formula & case & method & remark & result \\
\hline
otherwise H-terminated Si(110) & band of the twist of SiH2 bonded to Cl and Si (one mode per cell) at the reacting site before the step SiH2Cl* → SiH* + HCl(g) (at two bonded surface atoms (Si-SiH2Cl and Si-H)), 1.3 nm² cell & rev-vdW-DF2 & - & harmonic frequency ω 671 cm^-1 \\
amorphous SiO2 with 4.1 OH per nm² & band of the O-H stretch of hydrogen-bonded OH bonded to Si (the 2nd highest in wavenumber of 3 such; one mode per cell) at the reacting site after the step O-H* + Hf(NEtMe)4 → O-Hf(NEtMe)3* + HNEtMe, 1.5 nm² cell & r2SCAN+rVV10 & such values missed their lab check in r2SCAN+rVV10; one small patch, and a learned potential made the glass; the product may have lower forms & harmonic frequency ω 3337 cm^-1; harmonic vibrational frequency upon H-to-D isotopic substitution 2434 cm^-1 \\